Simulation summary

Formula & Space group & System & Method & First inflection of the N K edge with a whole hole [eV] & First peak of the N K edge with a whole hole [eV] & Cross-section at the first peak of the N K edge with a whole hole [Mb] & Tallest peak of the N K edge with a whole hole [eV] \\
\hline
AgBC4N4 & P-43m & element: N, hole: whole & r2SCAN, with a whole hole & 399.4 & 399.8 & 7.596 & 399.8 \\
HfNb₃N₆ & #11 & element: N, hole: whole & r2SCAN, with a whole hole & 396.4 & 398.1 & 1.096 & 402.4 \\
V3Ga2N & P4132 & element: N, hole: whole & r2SCAN, with a whole hole & 397.7 & 399.7 & 2.215 & 399.7 \\
Ba₃Ga₃N₅ & #15 & element: N, hole: whole & r2SCAN, with a whole hole & 397.1 & 400.0 & 1.626 & 400.0 \\